Simulation summary

Calculations on ordered W0.5Mo0.5 (space group Cmmm, orthorhombic) ((100) plane strained biaxially by -3%, remaining dimensions unchanged) with PBE yield a mean distance to the nearest neighbour of 2.686 Å, a shortest distance from Mo to its first shell of neighbours of 2.679 Å and a longest distance from Mo to its first shell of neighbours of 2.694 Å.

With rev-vdW-DF2, we obtain for zinc chloride (space group R-3m, rhombohedral) (in the unit cell of NiCl2) a mean distance to the nearest neighbour of 2.437 Å and a mean distance from the Zn site to its 6 nearest neighbours of 2.437 Å.

Calculations on a sheet of InGaSe2 (+1.5% biaxial strain in its plane) with PBE yield a mean distance to the nearest neighbour of 2.606 Å, a height between the outermost atoms of 5.069 Å, a shortest distance from Ga to its first shell of neighbours of 2.560 Å and a longest distance from Ga to its first shell of neighbours of 2.647 Å.

With PBEsol, we obtain for a 2D slab of tin telluride a mean distance to the nearest neighbour of 2.879 Å, a height between the outermost atoms of 3.128 Å, a lattice constant a of 4.466 Å and a mean distance from the Te site to its 5 nearest neighbours of 3.110 Å.

Calculations on ZrNb5 (space group P2/m, monoclinic) (uniaxially strained by +1.5% along [010], zero transverse strain) with PBE yield a mean distance to the nearest neighbour of 2.846 Å, a shortest distance from Zr to its first shell of neighbours of 2.936 Å and a longest distance from Zr to its first shell of neighbours of 3.421 Å.

Calculations on ordered SnS0.5Se1.5 (space group P-3m1, trigonal) (in the unit cell of Mo2SSe3) with r2SCAN+D3(BJ) yield a mean distance to the nearest neighbour of 2.643 Å and a mean distance from the Sn site to its 6 nearest neighbours of 2.660 Å.

Calculations on Ni4Al2BiSb (space group Pm, monoclinic) (uniaxially strained by +1% along [001], zero transverse strain) with LDA yield a mean distance to the nearest neighbour of 2.454 Å, a shortest distance from Ni to its first shell of neighbours of 2.385 Å and a longest distance from Ni to its first shell of neighbours of 3.069 Å.

With PBE, we obtain for Sn7S2Se5 (space group R-3m, rhombohedral) (in the unit cell of Ge7S2Se5) a mean distance to the nearest neighbour of 2.786 Å and a mean distance from the Sn site to its 6 nearest neighbours of 2.800 Å.

With PBEsol, we obtain for a 2D slab of Hf2TiS6 (biaxial in-plane strain ε = +1.5%) a mean distance to the nearest neighbour of 2.478 Å, a height between the outermost atoms of 2.904 Å, a shortest distance from Ti to its first shell of neighbours of 2.431 Å and a longest distance from Ti to its first shell of neighbours of 2.454 Å.

Calculations on HfO2 (space group P42/nmc) with r2SCAN (remark: doubtful) yield a mean distance to the nearest neighbour of 2.059 Å.

With r2SCAN, we obtain for TiGa3 (space group Pm-3m, cubic) (in the unit cell of ScGa3) a mean distance to the nearest neighbour of 2.882 Å and a mean distance from the Ti site to its 12 nearest neighbours of 2.882 Å.

With PBEsol, we obtain for A-type Eu2O3 (space group P-3m1) (on the lattice of Pr2O3) a mean distance to the nearest neighbour of 2.338 Å and a mean distance from the Eu site to its 7 nearest neighbours of 2.430 Å.

With LDA, we obtain for AgBiF4 (space group R-3m, rhombohedral) (in the unit cell of NaBiF4) a mean distance to the nearest neighbour of 2.306 Å and a mean distance from the Ag site to its 8 nearest neighbours of 2.471 Å.

Calculations on a 2D slab of ordered Mo0.75W0.25S2 (biaxial in-plane strain ε = +0.8%) with PBE yield a mean distance to the nearest neighbour of 2.417 Å, a height between the outermost atoms of 3.112 Å, a shortest distance from Mo to its first shell of neighbours of 2.416 Å and a longest distance from Mo to its first shell of neighbours of 2.423 Å.

With PBEsol, we obtain for NiAuSn6Bi2 (space group C2, monoclinic) ((010) plane strained biaxially by -2.25%, remaining dimensions unchanged) a mean distance to the nearest neighbour of 2.707 Å, a shortest distance from Ni to its first shell of neighbours of 2.633 Å and a longest distance from Ni to its first shell of neighbours of 2.746 Å.

With r2SCAN, we obtain for a sheet of Sn2BiNbO6 (+3.2% biaxial strain in its plane) a mean distance to the nearest neighbour of 2.089 Å, a height between the outermost atoms of 4.189 Å, a shortest distance from Sn to its first shell of neighbours of 2.189 Å and a longest distance from Sn to its first shell of neighbours of 2.189 Å.

With PBE, we obtain for CaNdZnTaO6 (space group F-43m, cubic) (in the unit cell of SrNdZnTaO6) a mean distance to the nearest neighbour of 2.157 Å and a mean distance from the Ca site to its 12 nearest neighbours of 2.844 Å.

With PBEsol, we obtain for AgCuAl2 (space group P-6m2, hexagonal) ((0001) plane strained biaxially by -1.5%, remaining dimensions unchanged) a mean distance to the nearest neighbour of 2.595 Å, a shortest distance from Ag to its first shell of neighbours of 2.765 Å and a longest distance from Ag to its first shell of neighbours of 2.807 Å.

With PBE, we obtain for KScRu2O6 (space group Amm2, orthorhombic) (in the unit cell of KScHf2O6) a mean distance to the nearest neighbour of 2.069 Å and a mean distance from the Ru site to its 6 nearest neighbours of 2.089 Å.

With r2SCAN, we obtain for BaCaTi2O6 (space group Fm-3m, cubic) ((111) plane strained biaxially by +1.5%, remaining dimensions unchanged) a mean distance to the nearest neighbour of 2.145 Å, a shortest distance from O to its first shell of neighbours of 1.984 Å and a longest distance from O to its first shell of neighbours of 1.984 Å.

With PBE, we obtain for ordered Nb0.5Ta0.5N (space group P-6m2, hexagonal) ((0001) plane strained biaxially by -1.5%, remaining dimensions unchanged) a mean distance to the nearest neighbour of 2.192 Å, a shortest distance from Ta to its first shell of neighbours of 2.189 Å and a longest distance from Ta to its first shell of neighbours of 2.204 Å.

With rev-vdW-DF2, we obtain for ordered GeS0.125Se0.875 (space group Pm, monoclinic) (+1.2% [010]/[100] shear strain) a mean distance to the nearest neighbour of 2.566 Å, a shortest distance from S to its first shell of neighbours of 2.442 Å and a longest distance from S to its first shell of neighbours of 2.514 Å.

Calculations on FePd9 (space group P-6m2) (on the lattice of FeCo9) with PBE yield a mean distance to the nearest neighbour of 2.448 Å and a mean distance from the Pd site to its 12 nearest neighbours of 2.496 Å.

With PBE+D3(BJ), we obtain for VPtTe4 (space group P2/m, monoclinic) (uniaxially strained by -2.4% along [100], zero transverse strain) a mean distance to the nearest neighbour of 2.682 Å, a shortest distance from Te to its first shell of neighbours of 2.668 Å and a longest distance from Te to its first shell of neighbours of 2.732 Å.

Calculations on Cs2Zn2Cl3Br3 (space group P-6m2, hexagonal) ((10-10) plane strained biaxially by +2.4%, remaining dimensions unchanged) with PBE yield a mean distance to the nearest neighbour of 2.818 Å, a shortest distance from Zn to its first shell of neighbours of 2.502 Å and a longest distance from Zn to its first shell of neighbours of 2.673 Å.

With PBEsol, we obtain for BaBiO2Br (space group I4mm, tetragonal) (uniaxially strained by +2% along [110], zero transverse strain) a mean distance to the nearest neighbour of 2.552 Å, a shortest distance from Bi to its first shell of neighbours of 2.253 Å and a longest distance from Bi to its first shell of neighbours of 2.253 Å.

Calculations on OsAgS3 (space group R3c, rhombohedral) ((0001) plane strained biaxially by +2%, remaining dimensions unchanged) with PBE yield a mean distance to the nearest neighbour of 2.375 Å, a shortest distance from Ag to its first shell of neighbours of 2.562 Å and a longest distance from Ag to its first shell of neighbours of 2.642 Å.

With PBEsol, we obtain for Pb2MgSe2Te (space group P-3m1, trigonal) (uniaxially strained by +2.4% along [0001], zero transverse strain) a mean distance to the nearest neighbour of 2.984 Å, a shortest distance from Pb to its first shell of neighbours of 3.088 Å and a longest distance from Pb to its first shell of neighbours of 3.195 Å.

With PBEsol, we obtain for nickel oxide (space group R-3m, rhombohedral) ((11-20) plane strained biaxially by +3%, remaining dimensions unchanged) a mean distance to the nearest neighbour of 2.091 Å, a shortest distance from Ni to its first shell of neighbours of 2.091 Å and a longest distance from Ni to its first shell of neighbours of 2.122 Å.

With PBEsol, we obtain for CaPbTi2O6 (space group Pmm2) (-2.25% uniaxial strain along [010], other dimensions held) a mean distance to the nearest neighbour of 1.953 Å, a shortest distance from O to its first shell of neighbours of 1.759 Å and a longest distance from O to its first shell of neighbours of 1.961 Å.

With PBE, we obtain for ZrVSi2 (space group Pmc2_1, orthorhombic) (in the unit cell of ZrTiSi2) a mean distance to the nearest neighbour of 2.545 Å and a mean distance from the V site to its 7 nearest neighbours of 2.713 Å.

With PBEsol, we obtain for a 2D slab of ReW3Se6Te2 a mean distance to the nearest neighbour of 2.541 Å, a height between the outermost atoms of 3.648 Å, a lattice constant a of 6.575 Å, a lattice constant b of 11.53 Å and a mean distance from the Re site to its 6 nearest neighbours of 2.585 Å.